At the PBEsol on HSE06 geometries level, the complex formed by the H interstitial and a Hf-on-Al substitution in α-Al2O3 (charge +1, spin 1/2, about C1 symmetry, nucleus: O with 1 H at 1.78 Å and 4 Al at 1.89 to 2.01 Å, 1.78 Å from the atom with the most spin) (remark: this charge is never the stable one) shows an isotropic ¹⁷O hyperfine coupling a of -46.3 MHz, an axial ¹⁷O hyperfine coupling b (A∥ = a + 2b) of -18.1 MHz, a quadrupole coupling eQVzz/h of ¹⁷O of 1.47 MHz and a net spin on the atom (in its Voronoi cell) of 0.108 electrons.
According to ωB97M-V//ωB97X-D3(BJ), the gas-phase dissociation SeH(OSiMe3) → Se(OSiMe3) + H (remark: not checked against measurements) has a bond dissociation energy at 0 K of 2.93 eV.
At the r2SCAN+rVV10 level, a 3-layer stack of α-In2Se3 (fourfold side down) in AbBcA CaAbC BcCaB stacking (registry given bottom first, anions in caps) (remark: not checked against measurements; rough, as the gap is nearly or fully closed) shows a valence band maximum relative to the vacuum above (at 0.30 of the way from Γ to M) of -6.706 eV, a share of the valence band maximum on layer 1 from the bottom of 0.00 %, a share of the valence band maximum on layer 2 from the bottom of 0.00 %, a share of the valence band maximum on layer 3 from the bottom of 100 %, a conduction band minimum relative to the vacuum above (at Γ) of -6.780 eV and a share of the conduction band minimum on layer 1 from the bottom of 0.00 %.
According to PBEsol on HSE06 geometries, a Sr-on-Hf substitution in HfO2 (Pca21) (charge -1, spin 1/2, about C1 symmetry, nucleus: Hf with 7 O at 2.02 to 2.27 Å, 4.0 Å from the atom with the most spin) (remark: this charge is never the stable one; the electron may be partly the host's own) has a net spin on the atom (in its Voronoi cell) of 0.009 electrons.
At the rev-vdW-DF2 level, an adlayer of C2H4 on Ir(100) (1.19 nm² cell) shows a mean adsorption energy per adsorbate (negative if bound) (0.8 per nm²) of -1.68 eV, a mean adsorption energy per adsorbate (negative if bound) (1.7 per nm²) of -1.67 eV, a mean adsorption energy per adsorbate (negative if bound) (2.5 per nm²) of -1.66 eV, a mean adsorption energy per adsorbate (negative if bound) (3.4 per nm²) of -1.65 eV, a mean adsorption energy per adsorbate (negative if bound) (4.2 per nm²) of -1.64 eV and a mean adsorption energy per adsorbate (negative if bound) (5.0 per nm²) of -1.55 eV.
At the HSE06 on r2SCAN geometries level, an O atom (bonded to 2 In and 2 Zn; 3.41 Å from the defect) at an O vacancy (charge +2; the missing O was bonded to 1 In and 2 Zn; nearest metals In at 2.2 Å, Zn at 2.7 Å, Zn at 2.8 Å, Zn at 2.8 Å and Zn at 3.0 Å) in amorphous In-Ga-Zn oxide (In:Ga:Zn = 5:1:6) (remark: such values missed their lab check; a learned potential made the glass; includes a lasting rearrangement of the glass) shows a quadrupole coupling C_Q of ¹⁷O of -3.67 MHz.
According to detailed balance with unit sticking on rev-vdW-DF2, Al(C2H5)2(dmap) adsorbed on Al/Cu-terminated θ-CuAl2(101) (dmap: 1-dimethylamino-2-propoxide) (remark: this method missed its lab check on binding energies) has a log10 of the desorption rate constant in s⁻¹ (200 °C) of 2.0, a log10 of the desorption rate constant in s⁻¹ (300 °C) of 4.9 and a log10 of the desorption rate constant in s⁻¹ (400 °C) of 6.8.
At the r2SCAN+rVV10//rev-vdW-DF2 level, the elementary step Al(CH3)3Cl* + * → Al(CH3)3* + Cl* on Rh(100) (remark: this method puts whole depositions too far uphill) shows a reaction energy (each species adsorbed separately) of -1.82 eV.
At the TASK on r2SCAN geometries level, fluorine-doped rutile GeO2 (P42/mnm), 3.12% O-site substitution, 2.2×10²¹ cm⁻³ (neutral dopants arranged periodically, fixed undoped r2SCAN cell, without spin-orbit interaction) (remark: not checked against measurements) shows a dopant scattering potential for electrons (rms matrix element times cell volume, between states 0.90 Å⁻¹ apart and 1.89 eV from the band edge) of 32 eV Å³.
According to rev-vdW-DF2, the band of the scissor of AsH2 bonded to Si (one mode per cell) at the reacting site after the step AsH3(g) → AsH2* + H* (at the two atoms of one dimer (bare Si and bare Si)) on clean Si0.25Ge0.75(001)-2×1 (A_cell = 2.5 nm²) (remark: the product may have lower forms) has a harmonic wavenumber of 938 cm-1.
According to r2SCAN on HSE06 geometries, Tc on Sn's site in rutile SnO2 (P42/mnm) (charge 0, spin 3/2, about D2h symmetry, nucleus: Tc with 6 O at 2.02 to 2.03 Å, part of the defect and with the most spin) has a net spin on the atom (in its Voronoi cell) of 2.383 electrons.
According to ωB97M-V/SMD//B3LYP-D4, the Si(OH)2-O Si-O bond of the ring Si(OH)2O(SiH2O)2 (a strained SiO2 cluster model) cleaved by HF with H3PO4 in water (3 additional explicit water molecules, 1 M preassociated etchant, associative pathway) (remark: this method missed its lab check; the change with temperature is unreliable) has a Gibbs energy barrier at 80 °C (largest rise from the reactants or any minimum reached first) of 64.2 kJ/mol, a log10 of the Eyring rate per bond in s⁻¹ (80 °C, 1 mol/L of preassociated etchant) of 3.4, a Gibbs energy barrier at 160 °C (largest rise from the reactants or any minimum reached first) of 81.3 kJ/mol and a log10 of the Eyring rate per bond in s⁻¹ (160 °C, 1 mol/L of preassociated etchant) of 3.2.
At the RPBE on rescaled r2SCAN geometries level, a free-standing 0.69 nm thick (100) film of Al2Sc (Fd-3m) (7 atomic layers, both faces Al-terminated) (remark: the relaxation wasn't fully converged; functionals differ widely on its moments) shows a largest atomic magnetic moment of 0.19 μB, a lowest atomic magnetic moment (negative if opposed to the largest) of 0.00 μB and a net sum of the atomic magnetic moments (per 11-atom cell) of 0.49 μB.
According to r2SCAN on HSE06 geometries, B on Ge's site next to interstitial F in zinc-blende SiGe (F-43m) (an ordered alloy, charge -1, spin 1/2, about Cs symmetry, nucleus: Si with 4 Ge at 2.36 to 2.41 Å, 2.36 Å from the atom with the most spin, mean of 2 alike) (remark: this charge is never the stable one; probably depends on the cell's size; the isotropic part lacks core polarization) has an isotropic ²⁹Si hyperfine coupling a of -78.9 MHz and an axial ²⁹Si hyperfine coupling b (A∥ = a + 2b) of -3.08 MHz.
At the PBEsol on HSE06 geometries level, the complex formed by a S-on-P substitution and a N-on-P substitution in cubic GaP (charge 0, spin 1/2, about Cs symmetry, nucleus: Ga with 1 N at 2.03 Å and 3 P at 2.39 to 2.42 Å, 3.28 Å from the atom with the most spin, mean of 2 alike) (remark: this charge is never the stable one) shows a net spin on the atom (in its Voronoi cell) of 0.033 electrons.
At the r²SCAN level, TaAl3 (I4/mmm) (tI8 D0₂₂, shear loading on (110) toward [1-10], all other stresses relaxed) shows a shear modulus (at small strain) of 84 GPa.